Calculated properties

1. gaseous Mo(MeCp)(CO)2, name: dicarbonyl(methylcyclopentadienyl)molybdenum: PBE0-D3(BJ)//ωB97X-D3(BJ) IP_vert 7.06 eV
2. Na adatom on a free-standing 1T-HfS2 monolayer containing a single top-layer S vacancy: r2SCAN+rVV10 (remark: not checked against measurements) ΔE‡ for downward passage through the sheet, relative to the landing site on the upper face 3.53 eV, E_b(bottom→top) through the sheet, referenced to the landing site 3.50 eV